monoclinic SrMg4O5 (C2/m) by revTPSS (remark: doubtful: it includes the strain energy of another functional's geometry) → ΔH_f -2.64 eV per atom
orthorhombic Cs2ZnCl3F2 (Amm2) by SevenNet-l3i5 (machine-learned potential) → ΔH_f -1.80 eV per atom